Computed values

ZrSnSe4 (Imm2), at 600 K by r2SCAN+rVV10 → lattice contribution to the thermal conductivity parallel to a 2.5 W/m-K, κ$_L$ along b 1.5 W/m-K, LTC along the c-axis 0.45 W/m-K
Mn2VSe4 (C2/m), at 600 K by r2SCAN meta-GGA (remark: metallic, and in good metals electrons carry most of the heat; the lattice part leaves out scattering by electrons, so may be too high) → κ$_{lat}$ 1.2 W/m-K, κ$_{lat}$ without phonon-isotope scattering 1.2 W/m-K, lattice thermal conductivity at a grain size of 100 nm 1.1 W/m-K, lattice thermal diffusivity 0.62 mm²/s, volumetric heat capacity at constant volume 2.00 MJ/(m³ K), heat-capacity-weighted anharmonic linewidth (% of frequency) 5.9
MnInAlS4 (I-4), at 600 K by r2SCAN meta-GGA → lattice contribution to the thermal conductivity parallel to a 3.4 W/m-K, κ$_L$ along b 3.4 W/m-K, LTC along the c-axis 3.8 W/m-K
hexagonal FeO$_8$Pt$_3$ (P6$_3$mc, no. 186), temp. 300 K by r2SCAN meta-GGA → κ$_{lat}$ 19 W/m-K, κ$_{lat}$ without phonon-isotope scattering 20 W/m-K, lattice thermal conductivity at a grain size of 100 nm 8.4 W/m-K, lattice thermal diffusivity 7.5 mm²/s, volumetric heat capacity at constant volume 2.59 MJ/(m³ K), heat-capacity-weighted anharmonic linewidth (% of frequency) 1.0
tetragonal HSbSr$_2$ (P4/nmm, no. 129), temp. 300 K by r2SCAN+rVV10 → κ$_{lat}$ 4.2 W/m-K, κ$_{lat}$ without phonon-isotope scattering 4.3 W/m-K, lattice thermal conductivity at a grain size of 100 nm 3.4 W/m-K, lattice thermal diffusivity 3.4 mm²/s, volumetric heat capacity at constant volume 1.25 MJ/(m³ K), heat-capacity-weighted anharmonic linewidth (% of frequency) 1.2
ordered inverse spinel In$_2$MgO$_4$ (P4$_1$22, no. 91), temp. 300 K by r2SCAN meta-GGA → lattice contribution to the thermal conductivity parallel to a 14 W/m-K, κ$_L$ along b 14 W/m-K, LTC along the c-axis 16 W/m-K
monoclinic O$_4$VZr (P2/c, no. 13), temp. 300 K by r2SCAN+U → lattice contribution to the thermal conductivity parallel to a 9.6 W/m-K, κ$_L$ along b 6.1 W/m-K, LTC along the c-axis 10 W/m-K
rhombohedral GdOPZn (R$\bar{3}$m, no. 166), temp. 300 K by r2SCAN meta-GGA → lattice contribution to the thermal conductivity parallel to a 9.9 W/m-K, κ$_L$ along b 9.9 W/m-K, LTC along the c-axis 5.4 W/m-K